DFT results

1. Al7BN8 in Cm, Sc dopant on an Al site, ordered alloy, Wyckoff position 4b, coordinated by 4 N at an average distance of 1.90 Å: r2SCAN number of unpaired electrons per defect of charge +2 0.0, number of unpaired electrons per defect of charge 0 0.0, number of unpaired electrons per defect of charge -1 1, number of unpaired electrons per defect of charge -2 0.0, on-site magnetic moment of Sc in the -1 charge state, integrated over the PAW sphere 0.18 μB
2. Si2CN4 in Aea2, interstitial Mn atom: r2SCAN (remark: a lower state may be missing) number of unpaired electrons per defect of charge +2 5, number of unpaired electrons per defect of charge +1 4, number of unpaired electrons per defect of charge 0 3, number of unpaired electrons per defect of charge -1 4, number of unpaired electrons per defect of charge -2 3, on-site magnetic moment of Mn in the +2 charge state, integrated over the PAW sphere 4.45 μB